MoCl<sub>5</sub>(ads) on CH<sub>3</sub>-precovered Mo(321) with a CH<sub>3</sub> areal density of 7.2 × 10^14 cm⁻², in-plane cell area 1.11 nm²; rev-vdW-DF2 (remark: this method missed its lab check on clean surfaces; the layer rearranges into a higher form than its reference, and a lower one may exist; the search may have missed a lower arrangement of the layer); binding energy to the surface (negative if bound) -2.84 eV
N<sub>2</sub>O(ads) on CH<sub>2</sub>CHCH<sub>2</sub>-precovered Ru(0001) with a CH<sub>2</sub>CHCH<sub>2</sub> areal density of 2.9 × 10^14 cm⁻², in-plane cell area 1.02 nm²; r2SCAN+rVV10//rev-vdW-DF2 (remark: the same calculation in rev-vdW-DF2 missed its lab check on clean surfaces); binding energy to the surface (negative if bound) -1.80 eV
H<sub>2</sub>O<sub>2</sub>(ads) on PF<sub>3</sub>-precovered Rh(111) with a PF<sub>3</sub> areal density of 3.0 × 10^14 cm⁻², in-plane cell area 1.01 nm²; r2SCAN+rVV10//rev-vdW-DF2 (remark: the same calculation in rev-vdW-DF2 missed its lab check on clean surfaces; the slab's lower magnetic state isn't used); binding energy to the surface (negative if bound) -0.85 eV